Relaxed structures from a DFT study of SiH4 adsorbed on Ir(111) precovered with 7.8 Cl per nm²

They can include metastable forms and reference structures, such as a clean host or a free molecule. Learned potentials proposed many of the starting structures, and made any amorphous part.

A slab (Cl8H4Ir96Si), relaxed in rev-vdW-DF2 with the first 64 atoms held:
109
Lattice="10.9144 0 0 -5.4572 9.4522 0 0 0 30" pbc="T T F"
Ir 1.364 0.788 6
Ir 4.093 0.788 6
Ir 6.822 0.788 6
Ir 9.55 0.788 6
Ir 0 3.151 6
Ir 2.729 3.151 6
Ir 5.457 3.151 6
Ir 8.186 3.151 6
Ir -1.364 5.514 6
Ir 1.364 5.514 6
Ir 4.093 5.514 6
Ir 6.822 5.514 6
Ir -2.729 7.877 6
Ir 0 7.877 6
Ir 2.729 7.877 6
Ir 5.457 7.877 6
Ir 0 0 8.228
Ir 2.729 0 8.228
Ir 5.457 0 8.228
Ir 8.186 0 8.228
Ir -1.364 2.363 8.228
Ir 1.364 2.363 8.228
Ir 4.093 2.363 8.228
Ir 6.822 2.363 8.228
Ir -2.729 4.726 8.228
Ir 0 4.726 8.228
Ir 2.729 4.726 8.228
Ir 5.457 4.726 8.228
Ir -4.093 7.089 8.228
Ir -1.364 7.089 8.228
Ir 1.364 7.089 8.228
Ir 4.093 7.089 8.228
Ir 0 1.575 10.456
Ir 2.729 1.575 10.456
Ir 5.457 1.575 10.456
Ir 8.186 1.575 10.456
Ir -1.364 3.938 10.456
Ir 1.364 3.938 10.456
Ir 4.093 3.938 10.456
Ir 6.822 3.938 10.456
Ir -2.729 6.301 10.456
Ir 0 6.301 10.456
Ir 2.729 6.301 10.456
Ir 5.457 6.301 10.456
Ir -4.093 8.665 10.456
Ir -1.364 8.665 10.456
Ir 1.364 8.665 10.456
Ir 4.093 8.665 10.456
Ir 1.364 0.788 12.684
Ir 4.093 0.788 12.684
Ir 6.822 0.788 12.684
Ir 9.55 0.788 12.684
Ir 0 3.151 12.684
Ir 2.729 3.151 12.684
Ir 5.457 3.151 12.684
Ir 8.186 3.151 12.684
Ir -1.364 5.514 12.684
Ir 1.364 5.514 12.684
Ir 4.093 5.514 12.684
Ir 6.822 5.514 12.684
Ir -2.729 7.877 12.684
Ir 0 7.877 12.684
Ir 2.729 7.877 12.684
Ir 5.457 7.877 12.684
Ir 2.72 0.006 14.941
Ir 1.352 2.36 14.898
Ir 4.11 2.353 14.887
Ir 6.841 2.38 14.886
Ir 9.549 2.357 14.94
Ir -2.72 4.731 14.93
Ir 0.008 4.721 14.889
Ir 2.725 4.738 14.898
Ir 5.448 4.731 14.941
Ir -1.365 7.079 14.93
Ir 1.37 7.093 14.94
Ir 6.818 7.091 14.861
Ir -0.005 9.427 14.886
Ir 2.744 9.444 14.904
Ir 10.907 0.008 14.953
Ir 4.082 7.091 14.953
Ir 5.46 1.574 17.017
Ir 1.341 3.952 17.025
Ir 2.747 1.579 17.064
Ir 8.201 1.587 17.059
Ir 4.099 3.921 17.064
Ir -2.746 6.311 17.066
Ir 5.46 6.295 17.07
Ir 1.362 8.645 17.059
Ir -4.086 8.665 17.07
Ir 0.027 1.591 17.157
Ir -1.386 3.922 17.224
Ir 6.804 3.942 17.153
Ir 0.003 6.329 17.224
Ir 2.729 6.271 17.157
Ir -1.376 8.678 17.153
Ir 4.092 8.665 17.162
H -1.675 3.457 18.745
H 0.262 6.812 18.745
Cl 6.81 0.794 18.94
Cl 6.783 7.111 18.995
Cl 3.241 2.855 19.069
Si -0.677 5.117 19.166
Cl 0.242 1.664 19.462
Cl 6.655 3.94 19.484
Cl 2.773 6.048 19.463
Cl 4.056 8.686 19.453
Cl -1.449 8.808 19.484
H 0.394 4.498 19.989
H -1.709 5.712 20.056

A slab (Cl8H4Ir96Si), relaxed in rev-vdW-DF2 with the first 64 atoms held:
109
Lattice="10.9144 0 0 -5.4572 9.4522 0 0 0 30" pbc="T T F"
Ir 1.364 0.788 6
Ir 4.093 0.788 6
Ir 6.822 0.788 6
Ir 9.55 0.788 6
Ir 0 3.151 6
Ir 2.729 3.151 6
Ir 5.457 3.151 6
Ir 8.186 3.151 6
Ir -1.364 5.514 6
Ir 1.364 5.514 6
Ir 4.093 5.514 6
Ir 6.822 5.514 6
Ir -2.729 7.877 6
Ir 0 7.877 6
Ir 2.729 7.877 6
Ir 5.457 7.877 6
Ir 0 0 8.228
Ir 2.729 0 8.228
Ir 5.457 0 8.228
Ir 8.186 0 8.228
Ir -1.364 2.363 8.228
Ir 1.364 2.363 8.228
Ir 4.093 2.363 8.228
Ir 6.822 2.363 8.228
Ir -2.729 4.726 8.228
Ir 0 4.726 8.228
Ir 2.729 4.726 8.228
Ir 5.457 4.726 8.228
Ir -4.093 7.089 8.228
Ir -1.364 7.089 8.228
Ir 1.364 7.089 8.228
Ir 4.093 7.089 8.228
Ir 0 1.575 10.456
Ir 2.729 1.575 10.456
Ir 5.457 1.575 10.456
Ir 8.186 1.575 10.456
Ir -1.364 3.938 10.456
Ir 1.364 3.938 10.456
Ir 4.093 3.938 10.456
Ir 6.822 3.938 10.456
Ir -2.729 6.301 10.456
Ir 0 6.301 10.456
Ir 2.729 6.301 10.456
Ir 5.457 6.301 10.456
Ir -4.093 8.665 10.456
Ir -1.364 8.665 10.456
Ir 1.364 8.665 10.456
Ir 4.093 8.665 10.456
Ir 1.364 0.788 12.684
Ir 4.093 0.788 12.684
Ir 6.822 0.788 12.684
Ir 9.55 0.788 12.684
Ir 0 3.151 12.684
Ir 2.729 3.151 12.684
Ir 5.457 3.151 12.684
Ir 8.186 3.151 12.684
Ir -1.364 5.514 12.684
Ir 1.364 5.514 12.684
Ir 4.093 5.514 12.684
Ir 6.822 5.514 12.684
Ir -2.729 7.877 12.684
Ir 0 7.877 12.684
Ir 2.729 7.877 12.684
Ir 5.457 7.877 12.684
Ir 5.477 0.008 14.887
Ir 8.186 0.002 14.91
Ir 9.541 2.348 14.937
Ir 1.366 2.366 14.869
Ir 4.097 2.37 14.937
Ir -0.017 4.735 14.889
Ir 2.735 4.724 14.937
Ir -1.375 7.096 14.93
Ir 1.377 7.091 14.855
Ir 4.09 7.065 14.893
Ir 6.816 7.081 14.949
Ir -2.72 9.443 14.873
Ir 5.444 9.431 14.889
Ir 6.83 2.37 14.977
Ir 5.462 4.706 14.954
Ir 8.171 4.724 14.974
Ir -0.002 1.555 17.029
Ir 2.726 1.596 17.025
Ir 0.017 6.326 17.036
Ir 1.397 8.652 17.036
Ir 5.47 1.558 17.105
Ir -1.343 3.943 17.096
Ir 4.062 3.925 17.147
Ir 1.347 3.955 17.075
Ir -2.688 6.33 17.148
Ir 2.723 6.296 17.055
Ir -4.064 8.652 17.061
Ir -1.328 8.68 17.073
Ir 8.218 1.548 17.167
Ir 6.839 3.923 17.185
Ir 5.494 6.275 17.218
Ir 4.118 8.649 17.195
H 5.764 5.816 18.755
H 3.854 9.029 18.766
Cl 1.427 0.827 18.982
Cl 1.268 7.043 19.042
Cl 4.806 0.446 19.14
Cl -0.059 3.867 19.137
Si 4.797 7.428 19.172
Cl 3.625 3.857 19.428
Cl -2.415 6.676 19.429
Cl 8.318 1.341 19.503
Cl 6.827 3.936 19.492
H 3.757 6.819 20.04
H 5.824 8.031 20.061

A slab (Cl8H4Ir96Si), relaxed in rev-vdW-DF2 with the first 64 atoms held:
109
Lattice="10.9144 0 0 -5.4572 9.4522 0 0 0 30" pbc="T T F"
Ir 1.364 0.788 6
Ir 4.093 0.788 6
Ir 6.822 0.788 6
Ir 9.55 0.788 6
Ir 0 3.151 6
Ir 2.729 3.151 6
Ir 5.457 3.151 6
Ir 8.186 3.151 6
Ir -1.364 5.514 6
Ir 1.364 5.514 6
Ir 4.093 5.514 6
Ir 6.822 5.514 6
Ir -2.729 7.877 6
Ir 0 7.877 6
Ir 2.729 7.877 6
Ir 5.457 7.877 6
Ir 0 0 8.228
Ir 2.729 0 8.228
Ir 5.457 0 8.228
Ir 8.186 0 8.228
Ir -1.364 2.363 8.228
Ir 1.364 2.363 8.228
Ir 4.093 2.363 8.228
Ir 6.822 2.363 8.228
Ir -2.729 4.726 8.228
Ir 0 4.726 8.228
Ir 2.729 4.726 8.228
Ir 5.457 4.726 8.228
Ir -4.093 7.089 8.228
Ir -1.364 7.089 8.228
Ir 1.364 7.089 8.228
Ir 4.093 7.089 8.228
Ir 0 1.575 10.456
Ir 2.729 1.575 10.456
Ir 5.457 1.575 10.456
Ir 8.186 1.575 10.456
Ir -1.364 3.938 10.456
Ir 1.364 3.938 10.456
Ir 4.093 3.938 10.456
Ir 6.822 3.938 10.456
Ir -2.729 6.301 10.456
Ir 0 6.301 10.456
Ir 2.729 6.301 10.456
Ir 5.457 6.301 10.456
Ir -4.093 8.665 10.456
Ir -1.364 8.665 10.456
Ir 1.364 8.665 10.456
Ir 4.093 8.665 10.456
Ir 1.364 0.788 12.684
Ir 4.093 0.788 12.684
Ir 6.822 0.788 12.684
Ir 9.55 0.788 12.684
Ir 0 3.151 12.684
Ir 2.729 3.151 12.684
Ir 5.457 3.151 12.684
Ir 8.186 3.151 12.684
Ir -1.364 5.514 12.684
Ir 1.364 5.514 12.684
Ir 4.093 5.514 12.684
Ir 6.822 5.514 12.684
Ir -2.729 7.877 12.684
Ir 0 7.877 12.684
Ir 2.729 7.877 12.684
Ir 5.457 7.877 12.684
Ir 2.743 0.003 14.866
Ir 8.178 0.017 14.896
Ir -1.358 2.356 14.934
Ir 1.362 2.377 14.879
Ir 4.106 2.356 14.944
Ir 0.013 4.716 14.917
Ir 2.739 4.744 14.9
Ir -1.355 7.066 14.893
Ir 1.362 7.083 14.881
Ir 4.101 7.076 14.885
Ir 6.822 7.067 14.894
Ir 0.007 9.437 14.94
Ir 5.454 9.436 14.923
Ir 6.836 2.364 14.983
Ir -2.719 4.712 14.958
Ir 5.475 4.715 14.967
Ir 2.728 6.3 17.031
Ir -4.105 8.649 17.02
Ir 4.12 8.669 17.045
Ir 5.437 1.547 17.143
Ir 0.025 1.564 17.076
Ir 2.712 1.575 17.064
Ir 4.086 3.94 17.091
Ir 1.404 3.958 17.071
Ir -2.73 6.282 17.068
Ir 5.461 6.312 17.144
Ir -1.35 8.667 17.06
Ir 1.347 8.668 17.058
Ir 8.222 1.555 17.159
Ir -1.353 3.914 17.213
Ir 6.815 3.932 17.2
Ir 0.008 6.316 17.238
H -1.496 3.416 18.758
H 0.192 6.803 18.776
Cl -2.71 7.897 18.973
Cl 2.66 7.871 18.959
Cl 1.254 1.389 19.142
Cl 2.989 4.133 19.179
Si -0.628 5.057 19.176
Cl 5.13 1.171 19.409
Cl 5.384 6.58 19.447
Cl 8.496 1.405 19.475
Cl 6.818 3.981 19.483
H 0.431 4.455 20.028
H -1.651 5.636 20.085

A slab (Cl8H4Ir96Si), relaxed in rev-vdW-DF2 with the first 64 atoms held:
109
Lattice="10.9144 0 0 -5.4572 9.4522 0 0 0 30" pbc="T T F"
Ir 1.364 0.788 6
Ir 4.093 0.788 6
Ir 6.822 0.788 6
Ir 9.55 0.788 6
Ir 0 3.151 6
Ir 2.729 3.151 6
Ir 5.457 3.151 6
Ir 8.186 3.151 6
Ir -1.364 5.514 6
Ir 1.364 5.514 6
Ir 4.093 5.514 6
Ir 6.822 5.514 6
Ir -2.729 7.877 6
Ir 0 7.877 6
Ir 2.729 7.877 6
Ir 5.457 7.877 6
Ir 0 0 8.228
Ir 2.729 0 8.228
Ir 5.457 0 8.228
Ir 8.186 0 8.228
Ir -1.364 2.363 8.228
Ir 1.364 2.363 8.228
Ir 4.093 2.363 8.228
Ir 6.822 2.363 8.228
Ir -2.729 4.726 8.228
Ir 0 4.726 8.228
Ir 2.729 4.726 8.228
Ir 5.457 4.726 8.228
Ir -4.093 7.089 8.228
Ir -1.364 7.089 8.228
Ir 1.364 7.089 8.228
Ir 4.093 7.089 8.228
Ir 0 1.575 10.456
Ir 2.729 1.575 10.456
Ir 5.457 1.575 10.456
Ir 8.186 1.575 10.456
Ir -1.364 3.938 10.456
Ir 1.364 3.938 10.456
Ir 4.093 3.938 10.456
Ir 6.822 3.938 10.456
Ir -2.729 6.301 10.456
Ir 0 6.301 10.456
Ir 2.729 6.301 10.456
Ir 5.457 6.301 10.456
Ir -4.093 8.665 10.456
Ir -1.364 8.665 10.456
Ir 1.364 8.665 10.456
Ir 4.093 8.665 10.456
Ir 1.364 0.788 12.684
Ir 4.093 0.788 12.684
Ir 6.822 0.788 12.684
Ir 9.55 0.788 12.684
Ir 0 3.151 12.684
Ir 2.729 3.151 12.684
Ir 5.457 3.151 12.684
Ir 8.186 3.151 12.684
Ir -1.364 5.514 12.684
Ir 1.364 5.514 12.684
Ir 4.093 5.514 12.684
Ir 6.822 5.514 12.684
Ir -2.729 7.877 12.684
Ir 0 7.877 12.684
Ir 2.729 7.877 12.684
Ir 5.457 7.877 12.684
Ir -1.342 2.371 14.91
Ir 1.372 2.384 14.877
Ir 4.104 2.373 14.95
Ir 6.838 2.377 14.947
Ir 0.009 4.732 14.862
Ir -1.361 7.068 14.875
Ir 1.383 7.085 14.926
Ir 6.815 7.077 14.934
Ir -2.725 9.45 14.872
Ir -0.018 9.442 14.898
Ir 2.718 9.444 14.887
Ir 5.457 9.442 14.876
Ir -2.723 4.733 14.951
Ir 2.752 4.739 14.953
Ir 5.466 4.725 14.992
Ir 4.092 7.08 14.968
Ir 0.032 1.584 17.021
Ir -4.118 8.659 17.028
Ir 5.456 1.543 17.09
Ir 2.76 1.558 17.06
Ir 8.215 1.556 17.065
Ir 1.435 3.897 17.141
Ir -2.725 6.303 17.094
Ir 0.01 6.347 17.096
Ir -1.385 8.634 17.055
Ir 1.332 8.673 17.072
Ir 4.08 8.668 17.084
Ir -1.373 3.897 17.18
Ir 4.115 3.901 17.179
Ir 6.86 3.914 17.188
Ir 2.73 6.325 17.173
Ir 5.464 6.318 17.177
H 1.693 3.684 18.741
H 0.049 6.717 18.677
H -1.619 3.619 18.753
Si 0.082 4.776 18.825
Cl 1.462 0.857 19.029
Cl 9.091 0.495 19.12
Cl 5.904 0.365 19.154
Cl -2.279 7.513 19.166
Cl 5.553 6.65 19.447
Cl 3.982 3.543 19.467
Cl 7.072 3.785 19.498
Cl 2.449 6.459 19.507
H -0.019 4.755 20.3

A slab (Cl8H4Ir96Si), relaxed in rev-vdW-DF2 with the first 64 atoms held:
109
Lattice="10.9144 0 0 -5.4572 9.4522 0 0 0 30" pbc="T T F"
Ir 1.364 0.788 6
Ir 4.093 0.788 6
Ir 6.822 0.788 6
Ir 9.55 0.788 6
Ir 0 3.151 6
Ir 2.729 3.151 6
Ir 5.457 3.151 6
Ir 8.186 3.151 6
Ir -1.364 5.514 6
Ir 1.364 5.514 6
Ir 4.093 5.514 6
Ir 6.822 5.514 6
Ir -2.729 7.877 6
Ir 0 7.877 6
Ir 2.729 7.877 6
Ir 5.457 7.877 6
Ir 0 0 8.228
Ir 2.729 0 8.228
Ir 5.457 0 8.228
Ir 8.186 0 8.228
Ir -1.364 2.363 8.228
Ir 1.364 2.363 8.228
Ir 4.093 2.363 8.228
Ir 6.822 2.363 8.228
Ir -2.729 4.726 8.228
Ir 0 4.726 8.228
Ir 2.729 4.726 8.228
Ir 5.457 4.726 8.228
Ir -4.093 7.089 8.228
Ir -1.364 7.089 8.228
Ir 1.364 7.089 8.228
Ir 4.093 7.089 8.228
Ir 0 1.575 10.456
Ir 2.729 1.575 10.456
Ir 5.457 1.575 10.456
Ir 8.186 1.575 10.456
Ir -1.364 3.938 10.456
Ir 1.364 3.938 10.456
Ir 4.093 3.938 10.456
Ir 6.822 3.938 10.456
Ir -2.729 6.301 10.456
Ir 0 6.301 10.456
Ir 2.729 6.301 10.456
Ir 5.457 6.301 10.456
Ir -4.093 8.664 10.456
Ir -1.364 8.664 10.456
Ir 1.364 8.664 10.456
Ir 4.093 8.664 10.456
Ir 1.364 0.788 12.684
Ir 4.093 0.788 12.684
Ir 6.822 0.788 12.684
Ir 9.55 0.788 12.684
Ir 0 3.151 12.684
Ir 2.729 3.151 12.684
Ir 5.457 3.151 12.684
Ir 8.186 3.151 12.684
Ir -1.364 5.514 12.684
Ir 1.364 5.514 12.684
Ir 4.093 5.514 12.684
Ir 6.822 5.514 12.684
Ir -2.729 7.877 12.684
Ir 0 7.877 12.684
Ir 2.729 7.877 12.684
Ir 5.457 7.877 12.684
Ir 2.736 0.013 14.908
Ir 8.193 0.013 14.909
Ir -1.351 2.353 14.899
Ir 1.358 2.351 14.899
Ir 4.106 2.353 14.899
Ir 6.816 2.352 14.899
Ir -2.721 4.739 14.908
Ir 2.736 4.739 14.909
Ir -1.352 7.08 14.898
Ir 1.358 7.077 14.899
Ir 4.106 7.079 14.899
Ir 6.815 7.078 14.899
Ir 0.005 4.707 14.954
Ir 5.462 4.707 14.953
Ir 0.005 9.433 14.954
Ir 5.461 9.433 14.954
Ir 0.011 1.548 17.147
Ir 2.738 1.548 17.062
Ir 5.47 1.548 17.147
Ir 8.195 1.548 17.063
Ir -1.338 3.935 17.079
Ir 1.355 3.935 17.077
Ir 4.12 3.935 17.079
Ir 6.813 3.935 17.076
Ir -2.72 6.275 17.062
Ir 0.01 6.275 17.144
Ir 2.737 6.274 17.065
Ir 5.469 6.274 17.145
Ir -4.102 8.661 17.076
Ir -1.338 8.662 17.078
Ir 1.356 8.661 17.076
Ir 4.119 8.661 17.08
Cl 2.739 3.161 18.972
Cl 8.194 3.181 18.981
Cl -2.724 7.911 18.98
Cl 2.734 7.901 18.982
Cl 0.008 1.327 19.462
Cl 5.467 1.324 19.462
Cl -0.012 6.065 19.46
Cl 5.472 6.051 19.459
H 2.959 5.414 21.285
H 1.208 3.796 21.777
Si 1.954 4.978 22.297
H 1.002 6.093 22.565
H 2.654 4.607 23.558
